* Ge3Si (space group R-3m, rhombohedral), +1% isotropic strain within the (0001) plane: GFN1-xTB (tight binding) atomic volume 24.1 A^3/atom
* InScSe2Te (space group R3m, rhombohedral): PBE+D3(BJ) (remark: doubtful: the gap is so narrow that the bands may be inverted) harmonic mean of the directional hole effective masses 0.352 m_e
* TiNbSr2O6 (space group P4/mmm, tetragonal), pressure: 16 GPa: DFT-r2SCAN density of states within about 0.2 eV of the Fermi energy 0.175 states/eV per atom
* wurtzite AlP, -1% isotropic strain within the (0001) plane: DFT-PBE (remark: without LO-TO splitting) top zone-centre optical mode 440 cm^-1
* Li4GeO4 (space group P-1), +2% biaxial strain in the (001) plane: PET-OMat-S (machine-learned potential) strain energy 3.512 meV per atom, mean in-plane normal stress in the tension-positive convention 2.601 GPa
* Al2PAs (space group P3m1, trigonal), shear strain of +2.4% between the [0001] and [1-100] directions: DFT-PBEsol (remark: doubtful) average electron effective mass 0.36 m_e
* SnHfS4, sheet: rVV10 E_vac − E_CBM 6.40 eV
* Nb2LiKO6 (space group R3, rhombohedral), -3% isotropic strain within the (0001) plane: MACE-MPA-0 (machine-learned potential) atomic volume 14.8 A^3/atom
* HfZrO4 (space group P21/c): DFT-PBE mass per unit volume 7.168 g/cm³, mean nearest-neighbour (NN) spacing 2.097 Å, lattice constant a 5.861 Å, b-axis length 4.882 Å, unit-cell edge length c 5.859 Å, angle β between the conventional lattice vectors a and c 112.7 °
* TaBiBa2O6 (space group Pmm2, orthorhombic): DFT-PBEsol enthalpy of formation -2.53 eV/atom
* SnS2 (space group Fd-3m): r2SCAN+D3(BJ) atomic volume 23.1 A^3/atom
* SnGeSi14 (space group P-42m, tetragonal): DFT-PBE wavenumber of the lowest-lying optical phonon at the Brillouin zone centre (negative if imaginary) 84.37 cm^-1
* NiPdGeSi (space group Pmn21, orthorhombic), +1% isotropic strain within the (100) plane: DFT-PBE atomic volume 14.5 A^3/atom
* Sn2CuAgNi4 (space group R-3m, rhombohedral): DFT (LDA) density of states within about 0.2 eV of the Fermi energy 0.556 states/eV per atom
* wurtzite SiC, -1% strain applied along the [0001] axis: PET-OMAD-S (machine-learned potential) wavenumber of the lowest-lying optical phonon at the Brillouin zone centre (negative if imaginary) 254.4 cm^-1
* CdS2 (space group Pa-3), on the lattice of ZnS2: DFT-PBEsol K0 169 GPa